glassy Ga₂O₃, Ga atom (neighbours O at 1.76, 1.85 and 1.90 Å; H at 1.56 Å; nearest metal Ga at 3.09 Å; 1.56 Å from the defect) at an O vacancy holding one H (charge +1; as H on metal; the missing O was bonded to 4 Ga; nearest metals Ga at 1.8 Å, Ga at 2.1 Å, Ga at 2.2 Å, Ga at 2.3 Å and Ga at 3.4 Å)
functional: HSE06 on r2SCAN geometries
remark: such values missed their lab check; a learned potential made the glass
⁷¹Ga quadrupolar coupling constant C_Q: -28.4 MHz
EFG asymmetry parameter η: 0.34

glassy InGaZnO₄, Ga atom (bonded to 4 O; 2.33 Å from the defect) at interstitial H (charge -1; as a hydroxyl; nearest metals Ga at 2.3 Å, In at 2.4 Å, Ga at 2.4 Å, Ga at 2.6 Å and In at 3.0 Å)
functional: LAK on r2SCAN geometries
remark: such values missed their lab check; a learned potential made the glass; metals trap two of the electrons, and in HSE06 such forms are almost never as stable as charge +1; includes a lasting rearrangement of the glass; the sign means little, as η is near 1
⁷¹Ga quadrupolar coupling constant C_Q: 25.9 MHz

amorphous oxide with a metal composition of In:Ga:Zn = 2:2:1, Ga atom (bonded to 4 O; 3.79 Å from the defect) at interstitial H (charge +1; as a hydroxyl; nearest metals Ga at 2.4 Å, Ga at 2.4 Å, In at 2.9 Å, In at 3.1 Å and Ga at 3.1 Å)
functional: HSE06 on r2SCAN geometries
remark: such values missed their lab check; a learned potential made the glass
⁷¹Ga quadrupolar coupling constant C_Q: 12.4 MHz

amorphous oxide with a metal composition of In:Ga:Zn = 1:3:2, Ga atom (with a share of the trapped electrons; neighbours O at 1.87, 1.90 and 1.91 Å; nearest metal Zn at 2.51 Å; 3.59 Å from the defect) at an O vacancy holding one H (charge -1; as H on metal; the missing O was bonded to 2 In, 1 Ga and 1 Zn; nearest metals In at 2.0 Å, In at 2.2 Å, Ga at 2.2 Å, Zn at 2.3 Å and Ga at 3.5 Å)
functional: LAK on r2SCAN geometries
remark: such values missed their lab check; a learned potential made the glass; metals trap two of the electrons, and in HSE06 such forms are almost never as stable as charge +1
⁷¹Ga quadrupolar coupling constant C_Q: 13.9 MHz
EFG asymmetry parameter η: 0.73

amorphous oxide with a metal composition of In:Ga:Zn = 1:4:1, Ga atom (bonded to 5 O at 1.85 to 2.12 Å), defect-free quenched configuration #2
functional: LAK on r2SCAN geometries
remark: such values missed their lab check; a learned potential made the glass
⁷¹Ga quadrupolar coupling constant C_Q: 11.0 MHz